DFT results

Within r2SCAN+rVV10 with HSE06 band edges, Te-site F (FTe) in ordered CdTe0.25Se0.75 [P-43m] (remark: further charges may be stable) is found to have an ε(+/0) − E_v of 1.39 eV and an E_c − ε(+/0) of 0.01 eV. F on As's site in zinc-blende GaAs [F-43m] was studied in r2SCAN with HSE06 band edges, where its ε(2+/0) − E_v equals 0.43 eV, its E_c − ε(2+/0) equals 0.92 eV, its ε(0/2−) − E_v equals 1.27 eV and its E_c − ε(0/2−) equals 0.08 eV.